Computed values

Calculations on a (001)-oriented A15 Mo surface (8.1 Å film) with DFT (PBEsol) yield a computed band gap of 0.00 eV. Experimentally, bulk Mo (Im-3m) has a band gap of 0 eV (a metal, no gap).